DFT results

Crystal; Space group; System; Functional; Remark; Result
BiAlO2S; P4mm; -; DFT (LDA); -; "elastic stiffness c13 71.61 GPa; elastic stiffness c33 140.8 GPa; elastic stiffness c44 38.58 GPa; Poisson's ratio (Voigt–Reuss–Hill average) 0.296; longitudinal sound speed in the polycrystalline material 5.410 km/s; shear sound speed (polycrystalline) 2.914 km/s"
Cu2HgSnSTe3; Cm; at 4.5 GPa; HSEsol; doubtful; calculated smallest direct gap 0.626 eV